First-principles data

r²SCAN gives a S substitutional complexed with O at an interstitial site in diamond cubic Si (charge 0, Cs symmetry, atom: the defect's S, with 3 Si and 1 O as neighbours) an Einstein wavenumber ν̃_E in the stiffest direction with the remaining atoms held fixed of 360 cm-1, a ν̃_E (intermediate-stiffness axis, all other atoms fixed) of 236 cm-1 and an Einstein wavenumber along the softest principal axis (all other atoms fixed) of 208 cm-1.
r²SCAN predicts that C incorporated on the O sublattice complexed with Mg incorporated on the Hf sublattice in monoclinic HfO$_{2}$ (#14) (charge -2, at a 3-fold site of O, C1 symmetry, atom: the defect's C, with 1 O and 3 Hf as neighbours) has an Einstein wavenumber ν̃_E in the stiffest direction with the remaining atoms held fixed of 752 cm-1, a ν̃_E (intermediate-stiffness axis, all other atoms fixed) of 493 cm-1 and an Einstein wavenumber along the softest principal axis (all other atoms fixed) of 443 cm-1.
PBEsol at r2SCAN's lattice gives P on Si's site next to S on O's site in alpha-quartz SiO2 (P3221) (charge +1, C1 symmetry, atom: the defect's P, with 3 O and 1 S as neighbours) an Einstein wavenumber ν̃_E in the stiffest direction with the remaining atoms held fixed of 730 cm-1.
r²SCAN predicts that Al incorporated on the Si sublattice complexed with O at an interstitial site in 4H-SiC (#186) (4H polytype, charge -1, Cs symmetry, atom: the defect's O, with 1 C, 1 Si and 1 Al as neighbours) has an Einstein wavenumber ν̃_E in the stiffest direction with the remaining atoms held fixed of 1059 cm-1, a ν̃_E (intermediate-stiffness axis, all other atoms fixed) of 495 cm-1 and an Einstein wavenumber along the softest principal axis (all other atoms fixed) of 217 cm-1.